Calculated properties

| Compound | System | Method | Remark | Common logarithm of the rate coefficient in s⁻¹ for crossing the barrier from the adsorbed state at 25 °C | Common logarithm of the rate coefficient in s⁻¹ for crossing the barrier from the adsorbed state at 250 °C |
|---|---|---|---|---|---|
| amorphous SiO₂ with a free OH density of 1.4 nm⁻² | etch step (*O)3Si(OH) + HF(g) + HF(g) → (*O)2SiF(OH) + *OH + HF(g) (HF breaking the Si-O back bond, with a second HF as the proton's relay), at the Si that starts bonded to O at 1.62, O at 1.63, O at 1.65 and O at 1.66 Å, whose 1.66 Å bond breaks, 1.45 nm² cell | transition-state theory on RPBE//r2SCAN+rVV10 | r2SCAN+rVV10 missed its lab check on barriers; a higher saddle may lie on the way; one patch of a glass that a learned potential made; one site of one small amorphous model; the barrier may be largely the molecule's release from another site; the surface is metastable, as it has a lower form | -1.6 | 4.7 |